First-principles data

Task: estimate the linear response in PBEsol result for L12 PdAu3 in Pm-3m.
Answer: electron-phonon coupling λ 0.11

Q: What does rev-vdW-DF2 give for demicheleite-(I) (BiSI) in Pnma?
A: The magnetic moment is 0.00 μB per atom.

Task: estimate the vdW-DF-cx result for S2 Se1 Sn3 in P2_1/m.
Answer: formation energy -0.49 eV per atom

Q: What does r²SCAN give for AgHg(CO3)F in P1?
A: The density is 7.01 g/cm³ and the cohesive energy is 3.93 eV/atom.

Q: What does optB86b-vdW give for F1 H1 Sr1 in P-62m?
A: The volume is 15.0 Å³ per atom.

Task: estimate the r2SCAN+rVV10 result for NaAg6Te4 in I4/mmm.
Answer: volume 25.3 Å³ per atom

Q: What does linear response in PBEsol give for Sn2 Sr1 in R-3m?
A: The electron-phonon coupling λ is 0.13.

Q: What does r2SCAN+rVV10 give for Ba2 Zn1 in I4/mmm?
A: The share of sunlight that a flat surface absorbs is 43 %, the plasmonic quality −ε1/ε2 at 633 nm is 0.69 and the reflectance at 633 nm is 60 %.

Q: What does r2SCAN+rVV10 give for As2 O2 S1 in Pmn2_1?
A: The field gradient Vzz at As is -23.85 10²¹ V/m², the asymmetry η of the gradient at As is 0.38, the quadrupole resonance frequency of ⁷⁵As is 91.79 MHz and the quadrupole coupling of ⁷⁵As is 179.38 MHz.

Q: What does r2SCAN+rVV10 give for Ca1 Pt1 Si1 in P2_13?
A: The formation energy is -1.04 eV per atom.

Q: What does r²SCAN give for Ga1 Hg1 Mg2 in Fm-3m?
A: The magnetic moment is 0.00 μB per atom.

Task: estimate the r²SCAN result for F1 O6 P2 Y1 in Cmcm.
Answer: magnetic moment 0.00 μB per atom

Task: estimate the DD-r2SCANH with spin-orbit coupling result for C1 O4 Rb1 Tl1 in Pm.
Answer: calculated band gap 2.96 eV

Q: What does r²SCAN give for Al1 Os2 Si1 in Pmma?
A: The density is 13.90 g/cm³, the cohesive energy is 6.58 eV/atom and the states at Fermi level is 0.45 per eV per atom.

Q: What does r²SCAN give for Be1 Hg1 S2 in I-42d?
A: The formation energy is -0.69 eV per atom.

Q: What does HSE give for Cl7 Hg2 Nb1 in Cc?
A: The calculated least direct gap is 2.70 eV.